compound	space group	system	functional	remark	result
the aqueous oxidation of the Si-Si bond of Si(SiH3)3-SiH3 (a cluster model of silicon) by peracetic acid	-	3 further explicit waters, etchant at 1 mol/L, one-step oxidation	r2SCAN-D4/SMD//B3LYP-D4	this method missed its lab check; the change with temperature is unreliable	log10 of the Eyring rate per bond in s⁻¹ (80 °C, 1 mol/L of etchant) 1.1
aqueous conversion of [Ce(C2O4)(H2O)6]⁺ (dodecahedral, doublet, ligand bound by 2 carboxyl O) to [Ce(C2O4)(H2O)7]⁺ (capped square antiprismatic, doublet, ligand bound by 2 carboxyl O)	-	balanced by liquid water; ligand, in any protonation state: oxalate	r2SCAN-D4/SMD//B3LYP-D4 with no outer waters	not checked against measurements; Ce's f orbital was held fixed, which can move it by several kJ/mol	standard Gibbs energy change at 25 °C -3.6 kJ/mol
the gas-phase reaction WOI → WO + I	-	-	a collision-limit estimate on CCSD(T)//PBE0-D3(BJ) with Lindemann falloff	not checked against measurements; spin-orbit coupling is treated only roughly; a ground state's spin is unsure	log10 of an upper bound on the rate constant in s⁻¹ (300 °C, in 100 Pa of N2) -16.9
amorphous TiO2 with 4.1 OH per 100 Å² of surface	-	bis(ethylcyclopentadienyl)ruthenium adsorbed on a full inhibitor layer of acetic acid (bound by AcOH + OH* → C2H3O2* + H2O; 4.1 per nm²), less one molecule per cell,, in-plane cell area 1.46 nm²	transition-state theory on optB88-vdW//r2SCAN+rVV10	not checked against measurements; one patch of a glass that a learned potential made; with estimated vibrations	Arrhenius activation energy of molecular desorption (250 °C) 1.28 eV; log10 of the rate constant of molecular desorption in s⁻¹ (150 °C) 3.0; log10 of the rate constant of molecular desorption in s⁻¹ (250 °C) 5.9; log10 of the rate constant of molecular desorption in s⁻¹ (350 °C) 7.9
2H-WS2	-	carbon interstitial	DFT-HSE06	a lower state may be missing; this method missed its lab check	highest stable charge 0.00 e; lowest stable charge -2 e
Ta2N	P-31m	Co on Ta's site	RPBE on r2SCAN geometries	not checked against measurements	solution energy (against bulk Co and bulk Ta) 2.20 eV
bare CoSi2(111), ending in a Si-Co-Si trilayer	-	N atom (bonded to H and 2 C) of intact adsorbed pyrrole, coverage 0.91 per nm²	r2SCAN+rVV10	-	bond length N-H 1.02 Å; shortest bond length N-C 1.33 Å; longest bond length N-C 1.41 Å; height above the adsorbate-free surface's top heavy atom 2.5 Å
gaseous In(OAc)2⁺	-	singlet, cation of: bis(acetato)indium	ωB97X-D3(BJ)	-	In-O distance (center to ligand) 2.097 Å; smallest O-In-O angle 63 degrees; largest O-In-O angle 137 degrees
amorphous phase of InGaZnO4 (270 K/ps quench)	-	Zn atom (bonded to 6 O; 3.65 Å from the defect) at interstitial H (charge -1; as H on metal; nearest metals Zn at 1.7 Å, In at 1.9 Å, Zn at 2.6 Å, Ga at 2.8 Å and Ga at 3.0 Å)	LAK on r2SCAN geometries	such values missed their lab check; a learned potential made the glass; usually not the lowest form at this charge	quadrupole coupling C_Q of ⁶⁷Zn -23.7 MHz
clean molybdenum (110) surface	-	reaction Si(NCO)4 → Si(NCO)3* + NCO*, in-plane cell area 1.12 nm²	optB88-vdW//r2SCAN+rVV10	r2SCAN+rVV10 missed its lab check on barriers	activation barrier (from the adsorbed state) 0.98 eV; transition-state energy (relative to the separated reactants) -3.44 eV
the product complex of the gas-phase silylation Cu(acac)2 + Si2H6 → Cu(SiH3)(acac) + SiH3OC(CH3)(CHC(CH3)(O))	-	doublet; acac: acetylacetonate	ωB97X-D3(BJ)	-	Cu-O distance (bond that the reaction breaks) 2.06 Å; Cu-O Mayer bond order (bond that the reaction breaks) 0.30; Si-Si distance (bond that the reaction breaks) 4.00 Å; Si-Si Mayer bond order (bond that the reaction breaks) 0.00; Cu-Si distance (bond that the reaction forms) 2.33 Å; Cu-Si Mayer bond order (bond that the reaction forms) 0.87
t-ZrO2 (101) slab in vacuum (P42/nmc, 5 cation layers)	-	indices based on a 3.6 × 3.6 × 5.2 Å unit cell, +3% in-plane biaxial strain, no adsorbates	r2SCAN+rVV10	not checked against measurements	energy of the equally strained crystal that it was cut from relative to the bulk monoclinic (P21/c) phase without strain 101.0 meV per cation